Within rev-vdW-DF2, Ru(CH3NC(CH3)NCH2)(Me-amd) adsorbed on Al/Ru-terminated RuAl(110) (Me-amd: N,N'-dimethylacetamidinate) is found to have a closest Ru(ads)–Al(surf) contact of 2.29 Å, a minimum Ru-Ru bond length between adsorbate and surface of 2.94 Å, a closest C(ads)–Ru(surf) contact of 2.18 Å, a closest N(ads)–Ru(surf) contact of 2.07 Å, a largest Ru-N bond length inside the adsorbate of 2.10 Å and a largest C-N bond length inside the adsorbate of 1.47 Å.
F(i) in α-quartz SiO2 (P3_221, trigonal) (μ_tot(q = +1) = 0 μB, μ_tot(q = 0) = 1 μB, q = 0 in a metastable atomic configuration) was studied in r2SCAN (remark: the same atoms are lower as another defect; from an extrapolated curve; such values missed their lab check), where its Franck–Condon shift dFC in charge state +1, from the geometry of charge state 0 equals 1.32 eV and its Huang-Rhys parameter for charge state +1, from the relaxed geometry of charge state 0 equals 20.
Within binary-encounter-Bethe (BEB) theory on G0W0 levels//ωB97X-D3(BJ), gaseous ZnMeF (name: fluoro(methyl)zinc) (remark: not checked against measurements) is found to have a total electron-impact ionization cross section at 12 eV of 0.0567 Å², a total electron-impact ionization cross section at 15 eV of 0.550 Å², a total electron-impact ionization cross section at 20 eV of 1.98 Å², a total electron-impact ionization cross section at 30 eV of 4.24 Å², a total electron-impact ionization cross section at 50 eV of 6.36 Å² and a total electron-impact ionization cross section at 70 eV of 7.08 Å².
O on N's site beside O on N's site in free-standing monolayer h-BN was studied in HSE06 (remark: a charge is only barely stable; such values missed their lab check), where its acceptor ionization energy (0/-1) equals 5.53 eV and its vacuum-referenced (0/-1) charge transition level equals -1.04 eV.